First-principles data

Task: estimate the r²SCAN+rVV10 result for wurtzite AlN with Sc on 8.33% of the cation sites ((0001) film at -3% biaxial strain, one quasi-random Al44Sc4N48 cell).
Answer: effective coordination number of Al 4.0, mean bond length of Al 1.867 Å, effective coordination number of Sc 4.0, mean bond length of Sc 2.025 Å, effective coordination number of N 3.9 and mean bond length of N 1.875 Å

Task: estimate the LAK on r²SCAN geometries result for a Zn atom (bonded to 4 O at 1.94 to 2.07 Å) in amorphous ternary oxide containing indium and zinc in a mole ratio of 1 to 1 (non-defective cell, melt-quench realization 4) (remark: such values missed their lab check; a learned potential made the glass).
Answer: quadrupole coupling C_Q of ⁶⁷Zn 13.3 MHz

Q: What does HSE06//r²SCAN+rVV10 give for hydroxylated bixbyite In2O3(111), with 3.4 bridging OH per nm², after replacing 3.4 OH per nm² by Cl (1.78 nm² cell)?
A: The highest occupied level of the slab (relative to vacuum) is -8.20 eV and the lowest unoccupied level of the slab (relative to vacuum) is -5.34 eV.

Q: What does r²SCAN+rVV10 give for Li-Ti co-doped wurtzite AlN with 4.17% Li and 8.33% Ti on the cation sites (σ = 0, single SQS configuration, Al₄₂Ti₄Li₂N₄₈)?
A: The density is 3.300 g/cm³, the effective polar phonon frequency (perpendicular to c) is 655 cm-1 and the effective polar phonon frequency (along c) is 584 cm-1.